First-principles data

| Crystal | Symmetry | System | Method | Remark | Result |
|---|---|---|---|---|---|
| dissociation of adsorbed CH2CHCH into adsorbed CH2CHC and H on Pt(111) | - | - | optB88-vdW//rev-vdW-DF2 | the same calculation in rev-vdW-DF2 missed its lab check | activation barrier from the adsorbed reactant 0.59 eV |
| β-Si3N4 (0001) surface without adsorbates | - | N atom (in C6H18N3Ti; bonded to 2 C and Ti) of reacted Ti(NMe2)4 (split into C6H18N3Ti (on N and Si) and C2H6N (on Si)), coverage 0.67 per nm² | r2SCAN on r2SCAN+rVV10 geometries | the surface is metastable, as it has a lower form; other products may be lower | Bader charge of N (ground state) -1.21 e; Bader charge of N (with the core hole, counting its charge) -1.17 e; adsorbate's gain of Bader electrons with the core hole (which overstates the charge transfer) 0.38 |
| Si(111) slab with Br surface coverage of 15.6 atoms per square nanometre, built from the bare (2×2) surface with adatoms and rest atoms | - | reaction Br(g) → Br(surface), 1.53 nm² cell | rev-vdW-DF2//r2SCAN+rVV10 | r2SCAN+rVV10 missed its lab check on metals; a rebuilt layer, which a real surface needn't reach | mean reaction energy (from zero up to this coverage) -2.68 eV |
| cubic AsGa | No. 216 | Bi dopant on the As sublattice at the Ga-core Lomer dislocation (pure edge), Burgers vector 1/2⟨110⟩, line along ⟨110⟩, glide plane (001), core structure: 5/7 ring, one defect per 16.0 Å of line | HSE06 on r2SCAN geometries | the same calculation in r2SCAN missed its lab check in Si; the crystal between the cell's cores is strongly sheared | binding energy to the dislocation (positive if they attract, charge 0) 1.07 eV |
| SiH2I2/iPr-dad-covered CoSi2(111) (Si-terminated, 0.7 iPr-dad/nm²) | - | 1.49 nm² cell, iPr-dad: 1,4-diisopropyl-1,4-diazabutadiene | r2SCAN+rVV10//rev-vdW-DF2 | the same calculation in rev-vdW-DF2 missed its lab check on clean surfaces; the clean surface's cell may differ in width | change in adsorption energy from the clean surface (positive if weaker) -0.13 eV |
| oxygen vacancy in amorphous indium–gallium–tin oxide (In:Ga:Sn atomic ratio 1:1:1) | - | - | HISS | a learned potential made the glass; leaves out levels buried in the valence band; some of its traps are shallow in r2SCAN, and may ionise in a larger cell | standard deviation over sites of the filled Kohn-Sham defect level (charge 0) 0.45 eV |
| α-cristobalite SiO2(101) slab bearing 4.9 single silanols (≡Si-OH) per square nanometer of surface | - | loss peak (mostly the O-H stretch of OH bonded to Si) in the infrared difference spectrum (after less before, reacting groups only, field normal to the surface, 20 cm-1 line width) of the step O-SiMe3* + SiH(NMe2)3 → O-SiH(NMe2)2* + SiMe3(NMe2) (earlier: SiMe3(NMe2) binds at O-H and loses NMe2 as HNMe2), 1.6 nm² cell | r2SCAN+rVV10 | such values missed their lab check in r2SCAN+rVV10; the product may have lower forms | harmonic wavenumber 3783 cm-1 |
| gaseous GeCl3(OiPr) | - | name: trichloro(isopropoxy)germane | binary-encounter-Bethe (BEB) theory on G0W0 levels//ωB97X-D3(BJ) | not checked against measurements | total electron-impact ionization cross section at 12 eV 0.0841 Å²; total electron-impact ionization cross section at 15 eV 2.28 Å²; total electron-impact ionization cross section at 20 eV 7.61 Å²; total electron-impact ionization cross section at 30 eV 15.2 Å²; total electron-impact ionization cross section at 50 eV 21.5 Å²; total electron-impact ionization cross section at 70 eV 22.8 Å² |
| amorphous In-Ga-Zn oxide (In:Ga:Zn = 2:1:3) | - | Ga atom (bonded to 4 O; 3.18 Å from the defect) at an O vacancy (charge 0; the missing O was bonded to 2 In, 1 Ga and 1 Zn; nearest metals In at 2.3 Å, In at 2.4 Å, Zn at 2.5 Å, Ga at 3.0 Å and Zn at 3.2 Å) | LAK on r2SCAN geometries | such values missed their lab check; a learned potential made the glass | quadrupole coupling C_Q of ⁷¹Ga 19.2 MHz |
| wurtzite ZnO | P63mc | Au on Zn's site, charge +1, Au relaxed off the site, no free-carrier scattering, 1e20 defects/cm³, 300 K, relaxation-time approximation | PBEsol (partly with r2SCAN force constants) + T-matrix and Boltzmann transport | the same calculation in r2SCAN missed its lab check on dopants that give free carriers; the defect's scattering is probably a little low; sensitive to a small gap between the defect's levels | phonon frequency (below which 50% of the heat is carried) 2.0 THz; phonon mean free path (below which 50% of the heat is carried) 50 nm |
| SiHI2 on CH3-covered, Si-terminated TaSi2(10-12) (CH3 coverage 7.9 nm⁻²) | - | 1.53 nm² cell | rev-vdW-DF2 | the surface itself rearranges; the layer has a lower arrangement that the search missed | net Bader charge on the adsorbate -0.56 e; work function change on adsorption 0.71 eV; highest harmonic wavenumber of the adsorbate 2107 cm-1 |
| reaction Ir(CH2CHCH2)3(g) → Ir(s) + CH2CCH2(g) + 3 C2H2(g) + 5/2 H2(g) | - | - | rev-vdW-DF2 | this method missed its lab check, putting depositions too far uphill | electronic reaction energy 7.46 eV; reaction free energy with each gas at 1 bar (200 °C) 2.66 eV; reaction free energy with each gas at 1 bar (300 °C) 1.83 eV; reaction free energy with each gas at 1 bar (400 °C) 0.99 eV |
| orthorhombic Hf0.5Zr0.5O2(100) on amorphous SiO2 | - | O atom (bonded to 2 Hf at 2.00 to 2.26 Å and 2 Zr at 2.22 to 2.28 Å; 3.2 Å from the defect's centre; 2.4 Å into the orthorhombic Hf0.5Zr0.5O2 from the interface) at an O vacancy with added F (charge +1; 0.4 Å into the orthorhombic Hf0.5Zr0.5O2 from the interface) in a stack | r2SCAN ΔSCF on HSE06 geometries | atoms' shifts narrowly missed their lab check; one small model of the interface; the alloy is an ordered stand-in | core-level O 1s binding-energy shift (relative to the same atom without the defect) 0.58 eV |
| amorphous indium-gallium oxide (1:2 In:Ga) | - | O atom (bonded to 2 In and 1 Ga; 3.24 Å from the defect) at interstitial H (charge -1; as H on metal; nearest metals In at 1.8 Å, In at 2.0 Å, Ga at 2.7 Å, Ga at 2.9 Å and Ga at 3.0 Å) | HSE06 on r2SCAN geometries | such values missed their lab check; a learned potential made the glass; usually not the lowest form at this charge; the sign means little, as η is near 1 | quadrupole coupling C_Q of ¹⁷O 4.47 MHz |
| amorphous indium-gallium oxide (1:5 In:Ga) | - | O atom (bonded to 3 Ga; 2.88 Å from the defect) at an O vacancy holding two H (charge 0; as two H on metals; the missing O was bonded to 1 In and 2 Ga; nearest metals Ga at 2.0 Å, In at 2.0 Å, Ga at 2.4 Å, Ga at 3.0 Å and Ga at 3.2 Å) | DFT (r2SCAN) | such values missed their lab check; a learned potential made the glass | quadrupole coupling C_Q of ¹⁷O 4.00 MHz; field-gradient asymmetry η 0.73 |
| transition state of the gas-phase ligand exchange MoCp(CO)2(NO) + Al(CH3)3 → Mo(CH3)(CO)2(NO) + Al(CH3)2Cp | - | singlet path | ωB97X-V | - | Mo-C distance (breaking bond) 2.44 Å; Mo-C Mayer bond order (breaking bond) 0.43; Al-C distance (breaking bond) 2.48 Å; Al-C Mayer bond order (breaking bond) 0.31; Mo-C distance (forming bond) 2.30 Å; Mo-C Mayer bond order (forming bond) 0.78 |